Simulation summary

Formula, Space group, Case, Theory, Remark, Result
SrAgSn3, I4mm, -, WC, -, mean density of states in a window of roughly ±0.2 eV centred on E_F 0.301 states/eV per atom
Ba3 Bi2 O5 Se1, No. 123, -, B1WC, -, calculated band gap 0.72 eV
Rb2 S2 Te1, No. 36, +1% biaxial strain in the (001) plane, B3PW91, -, calculated lowest direct band-gap energy E_dir 2.369 eV
Hg1 Se1 Te3 Zn3, No. 38, -, DFT-LDA, -, Hill-averaged shear modulus G_H 21.68 GPa; VRH-averaged elastic modulus E 57.40 GPa; ν (Hill average) 0.324; polycrystalline longitudinal elastic wave velocity v_l 3.585 km s⁻¹; transverse wave speed c_T in a polycrystalline solid 1.830 km s⁻¹; Θ_D (elastic) 202.2 K
Al3 As1 Sb2, No. 156, -1.6% biaxial strain in the (0001) plane, GGA-PBEsol, -, "lowest Γ-point phonon frequency excluding acoustic modes (imaginary reported as negative) 43.50 cm-1; Tr(κ_L)/3 at 300 K 26.52 W m-1 K-1; κ_L (⊥ c, 300 K) 27.73 W m-1 K-1; c-axis component of the lattice thermal conductivity tensor at 300 K 24.11 W m-1 K-1; isotropic average of the lattice thermal conductivity tensor at 300 K in the absence of isotopic disorder 26.91 W m-1 K-1"
Pt₃Zn intermetallic, No. 139, -, r2SCAN-L, -, formation energy from the elements -0.27 eV atom⁻¹
O6 S1 Sb2, No. 15, -, GGA-PBEsol, doubtful: two programs disagree under PBEsol, hole eff. mass (directional harmonic avg.) 1.676 mₑ
B2 In5 P1 Sb6, No. 160, -, GGA-PBEsol, -, formation energy from the elements 0.22 eV atom⁻¹
Ba2ZnO3, C2/c, -, DFT-LDA, doubtful: it includes the strain energy of another functional's geometry, formation energy from the elements -2.52 eV atom⁻¹
Mg₂ZnO₃ (magnesium zinc oxide), No. 139, at 16 GPa, r²SCAN, -, volume 8.7 A^3/atom
CsKGaCl5, Imm2, -, r²SCAN, -, highest zone-center phonon frequency of the computed cell 353.0 cm-1
PtAg intermetallic, No. 59, -, AM05, -, mean density of states in a window of roughly ±0.2 eV centred on E_F 0.440 states/eV per atom; Fermi velocity averaged over the Fermi surface 6.991 10⁵ m/s
VCrPt₄ intermetallic, No. 47, "+3% uniaxial strain along [010], other dimensions held", r²SCAN, doubtful, mean density of states in a window of roughly ±0.2 eV centred on E_F 0.801 states/eV per atom; degree of spin polarisation around E_F 21.81 %; largest on-site spin moment 3.018 μ_B; strain-induced change in total energy 12.66 meV/atom; uniaxial tensile stress (negative in compression) 8.832 GPa
cubic perovskite strontium metasilicate, -, -, DFT-LDA, -, calculated lowest direct band-gap energy E_dir 4.065 eV
HfZr₂PbO₈ (hafnium zirconium lead oxide), No. 121, -, GGA-PBEsol, -, formation energy from the elements -2.83 eV atom⁻¹
Al2 Ba1 O7 Sb2, No. 155, -1.2% uniaxial strain along [11-20], GGA-PBEsol, -, lowest Γ-point phonon frequency excluding acoustic modes (imaginary reported as negative) 43.96 cm-1; direction-averaged optical dielectric constant 3.535; directionally averaged long-wavelength refractive index 1.880